zinc-blende gallium monophosphide, Ga self-interstitial, charge +2, spin 1/2, about Td symmetry, nucleus: Ga with 4 P at 2.34 to 2.45 Å, 4.86 Å from the atom with the most spin, mean of 4 alike
functional: DFT-HSE06
remark: the isotropic part lacks core polarization
smallest-magnitude principal value of the ⁶⁹Ga hyperfine tensor: 158 MHz
⁶⁹Ga A-tensor eigenvalue of intermediate magnitude: 158 MHz
largest-magnitude principal value of the ⁶⁹Ga hyperfine tensor: 211 MHz

rock-salt magnesium monoxide, O-site C, charge +2, spin 1, about C2v symmetry, nucleus: O with 1 C at 1.39 Å and 4 Mg at 1.96 to 2.38 Å, 1.39 Å from the atom with the most spin
functional: DFT-HSE06
remark: this charge is never the stable one
oxygen-17 hyperfine interaction tensor eigenvalue closest to zero: 8.51 MHz
intermediate-magnitude principal value of the ¹⁷O hyperfine tensor: -24.4 MHz
¹⁷O A-tensor eigenvalue of largest magnitude: -25.8 MHz
core correction A1c to the ¹⁷O Fermi-contact hyperfine coupling: 17.5 MHz

Na/GaS monolayer with one upper-face S monovacancy (one Na atom, no substrate), relaxed adsorption geometry, approach from above, periodic sheet of 63 atoms
functional: HSE06+rVV10 on r2SCAN+rVV10 geometries
absolute HOMO level on the vacuum scale, atom side: -4.31 eV
energy of the lowest unoccupied state referenced to the atom-side vacuum level: -3.41 eV

a-Ga-Zn-O (cation ratio Ga:Zn = 2:1), Zn atom (neighbours O at 1.91, 1.92, 2.01 and 2.04 Å; nearest metal Zn at 2.73 Å; 3.79 Å from the defect) at interstitial H (charge +1; as a hydroxyl; nearest metals Ga at 2.4 Å, Ga at 2.5 Å, Zn at 2.8 Å, Zn at 2.9 Å and Zn at 3.3 Å)
functional: LAK ΔSCF on r2SCAN geometries
remark: not checked against measurements; a learned potential made the glass; includes a lasting rearrangement of the glass; without the cell's charged background, about 0.2 eV higher per unit of positive charge
Zn 2p XPS binding energy shift vs. the mean over Zn atoms in the defect-free film: -0.11 eV

clean ruthenium (0001) surface, full inhibitor layer of butylamine (bound by BuNH2 → C4H10N* + ½ H2), A = 1.57 nm², θ = 2.5 molecules nm⁻²
functional: r2SCAN+rVV10
mean d(C-Ru) of the bonds to the surface: 2.17 angstrom
mean d(N-Ru) of the bonds to the surface: 2.19 angstrom
mean Bader charge of the largest adsorbed fragment of a molecule: -0.27 e
difference in cell dipole moment, inhibited minus uninhibited surface (positive if its positive end points outward): 1.83 e Å

Hf0.5Zr0.5O2 (polar orthorhombic Pca2₁) doped with Sr on 6.25% of the cation sublattice and charge-balanced by vacancies on 3.12% of O sites, (111) epitaxial film, 0% biaxial strain, alloy modeled by one Hf15Zr15Sr2O62 SQS
functional: DFT-PBEsol
remark: not checked against measurements
average clamped static dielectric constant: 24.5
clamped out-of-plane dielectric constant of the film (static): 25.4
⟨ε∞⟩: 5.19
static dielectric constant along the long a axis at fixed strain: 22.0
ε22(0), electronic plus ionic, at fixed strain: 25.2
static relative permittivity εr along the polar c-axis at constant strain: 26.3

the reaction W(OH)F4* → WF4* + OH* on W(110)
functional: harmonic transition-state theory on r2SCAN+rVV10//rev-vdW-DF2
remark: the same calculation in rev-vdW-DF2 missed its lab check on barriers
base-10 logarithm of the forward reaction rate constant in s⁻¹ at 200 °C: 10.9
base-10 logarithm of the forward reaction rate constant in s⁻¹ at 300 °C: 11.1
base-10 logarithm of the forward reaction rate constant in s⁻¹ at 400 °C: 11.2
log10 of the backward rate constant in site⁻¹ s⁻¹ at 300 °C and unit coverages: 6.3

cubic metallic rhodium (Rh) (Fm-3m, no. 225), Ni on a lattice site
functional: DFT-r2SCAN
Bader charge on Ni: 0.27 e
atomic magnetic moment of nickel: 0.88 Bohr magnetons
relaxation volume ΔV_rel: -2.3 Å^3
shortest nickel-rhodium distance: 2.67 angstrom

SiCl2CH3* → CH3* + SiCl2* on Ir(111)
functional: rev-vdW-DF2
remark: not checked against measurements
ΔE_rxn (species adsorbed separately): -0.18 eV

3C-carborundum (F-43m, no. 216), C-site B
functional: DFT-r2SCAN
boron Bader net charge at a total defect charge of -1: -2.93 e

aqueous cleavage of the Si-O bond of Si(CH3)3-OSi(OH)3 (a cluster model of a silylated oxide or low-k film) by F⁻ with NH4⁺, associative route in 1 M pre-associated etchant with 3 extra explicit solvent waters
functional: ωB97M-V/C-PCM//B3LYP-D4
remark: this method missed its lab check
Gibbs free energy of the reactant complex relative to the separated reactants at 25 °C: 16.2 kJ mol⁻¹
ΔG_TS1 relative to the sum of the isolated reactants (Si–F bond making, T = 25 °C): 79.0 kJ mol⁻¹
G_rel of the intermediate (adduct, 25 °C, separated reactants as reference): 76.2 kJ mol⁻¹
ΔG(isolated reactants → transition state 2) for cleavage of the Si–O bond at 25 °C: 89.2 kJ mol⁻¹
free energy of the product complex with respect to the isolated reactants at 25 °C: 52.3 kJ mol⁻¹

gas-phase reaction W(NtBu)2(OMe)2 → W(NtBu)2(OMe) + OMe
functional: a collision-limit estimate on ωB97M(2)//PBE0-D3(BJ)
remark: not checked against measurements
log10 of an upper bound on the high-pressure rate constant in s⁻¹ at 200 °C: -26.8
log10 of an upper bound on the high-pressure rate constant in s⁻¹ at 300 °C: -18.6
log10 of an upper bound on the high-pressure rate constant in s⁻¹ at 400 °C: -12.9

gas-phase reaction MoOF4 + HOSiH2OSiH2OH → MoO(OSiH2OSiH2OH)F3 + HF, second reactant: a molecular model of a pair of neighbouring silanols; surface modeled: silica
functional: PW6B95-D3(BJ)//ωB97X-D3(BJ)
remark: not checked against measurements; a proton relay through the neighboring OH wasn't searched, and can be far lower
Δ‡H at 298 K (singlet PES, referenced to separated reactants): -1.7 kJ mol⁻¹

one Ar atom on free-standing monolayer h-BN with a ten-atom hole (two fused rings) whose 8 rim atoms each carry one H, the relaxed defect's two sides differ, and one is called the upper
functional: rev-vdW-DF2 on r2SCAN+rVV10 geometries
remark: r2SCAN+rVV10 missed its lab check on the few such cases measured
adsorption energy (in its physisorption well on the upper side, negative if bound): -0.093 eV

bare TiN(100), reaction thiophene → C4H4S* (with its ring open), 1.16 nm² cell, gas at 10 Pa
functional: transition-state theory on rev-vdW-DF2//r2SCAN+rVV10
remark: this method missed its lab check on sticking probabilities
activation energy for reaction out of the adsorbed state from the Arrhenius equation at 250 °C: 0.82 eV
log10(k/s⁻¹) from the adsorbed state at 250 °C: 5.8
log10(k_rev/s⁻¹) at 250 °C: 8.8
log10 of the forward rate per site in s⁻¹ at 250 °C, ignoring the reverse reaction: 0.3

CH2CNH adsorbed on Si-terminated IrSi(011) (axes b < a < c)
functional: detailed balance with unit sticking on rev-vdW-DF2
remark: this method missed its lab check on binding energies
base-10 logarithm of the desorption rate constant in s⁻¹ at 200 °C: -7.0
base-10 logarithm of the desorption rate constant in s⁻¹ at 300 °C: -2.5
base-10 logarithm of the desorption rate constant in s⁻¹ at 400 °C: 0.6

reaction Al(acac)I2* → AlI2* + acac* on Al-terminated θ-CuAl2(001), acac: acetylacetonate
functional: harmonic transition-state theory on RPBE//rev-vdW-DF2
remark: an adsorbate has partly split; DFT didn't follow the whole path
base-10 logarithm of the forward reaction rate constant in s⁻¹ at 200 °C: 2.0
base-10 logarithm of the forward reaction rate constant in s⁻¹ at 300 °C: 4.0
base-10 logarithm of the forward reaction rate constant in s⁻¹ at 400 °C: 5.4

Hf0.5Zr0.5O2 (polar orthorhombic Pca2₁) doped with Ca on 3.12% of the cation sublattice and charge-balanced by vacancies on 1.56% of O sites, (001) film, -3% biaxial strain, Zr16Hf15CaO63 SQS cell, homogeneous polarization switching with polar and spacer layers interchanged
functional: DFT (LDA)
remark: the same calculation in r2SCAN+rVV10 missed its lab check; real films switch at far lower fields
Ec (intrinsic, max. path slope, forward): 11.1 MV/cm
intrinsic switching field from the maximum slope of the energy path, backward: 8.7 MV/cm

an extra Ni atom in amorphous Al2O3, charge +3, Fermi level at mid-gap, mean over cells' lowest sites
functional: HSE06 on r2SCAN geometries
remark: not checked against measurements; a learned potential made the glass; charge or spin leaves the guest in some cells; the glass settled further in some cells
incorporation energy relative to an isolated Ni atom: -0.29 eV

gas-phase reaction cymene → cyclo[C(C(CH3)2)CHCHC(CH3)CHCH] + H, cymene: p-cymene
functional: a collision-limit estimate on CCSD(T)//PBE0-D3(BJ) with Lindemann falloff
remark: not checked against measurements
common logarithm of an upper bound to k in s⁻¹ at 300 °C, N2 bath gas at 100 Pa: -16.3

rutile tin(IV) oxide (P4_2/mnm, no. 136), O self-interstitial, charge +1, C1 but nearly C2 symmetry, atom: the defect's O, with 1 O and 2 Sn as neighbours
functional: DFT-r2SCAN
ωE (stiffest axis, all other atoms clamped): 827 cm⁻¹
Einstein wavenumber along the intermediate principal axis (all other atoms fixed): 445 cm⁻¹
lowest vibrational wavenumber from the single-atom partial Hessian (all other atoms frozen): 187 cm⁻¹

a free-standing (001) film of 6 cation layers cut from tetragonal (P42/nmc) Hf0.5Zr0.5O2, indexed on a 3.6 × 3.6 × 5.2 Å cell, Hf and Zr in alternate planes, with 2 H2O taken up on each face per 26 Å² cell
functional: r2SCAN on r2SCAN+rVV10 geometries
remark: not checked against measurements; it may have no barrier to the lower form; sensitive to the arrangement of H; only metastable
magnitude of the vacuum-level step across the film: 0.00 eV

gas-phase reaction Al(CH3CH(CH3)O)(CH3)2 + Si(OH)(OSiH3)3 → Al(OSi(OSiH3)3)(CH3)2 + CH3CH(CH3)OH, second reactant: a molecular model of a lone silanol; surface modeled: silica
functional: collision theory for hard spheres 5 Å across
remark: not checked against measurements; no saddle was found, and the real rate may be far lower; the pair has a much lower bound form, so the molecule may stay on the site instead
upper limit to log₁₀ k at 100 °C (high-pressure limit, k in cm³ molecule⁻¹ s⁻¹): -9.6
upper limit to log₁₀ k at 200 °C (high-pressure limit, k in cm³ molecule⁻¹ s⁻¹): -9.5
upper limit to log₁₀ k at 300 °C (high-pressure limit, k in cm³ molecule⁻¹ s⁻¹): -9.5
upper limit to log₁₀ k at 400 °C (high-pressure limit, k in cm³ molecule⁻¹ s⁻¹): -9.5

elemental silicon-I, N-Sb pair (N_{i}–Sb_{Si}), charge +1, Cs symmetry, local vibrational mode: the 2nd highest of 2
functional: RPBE at r2SCAN's lattice
vibrational wavenumber in the harmonic approximation using a cell with 64 sites and a single k point: 760 cm⁻¹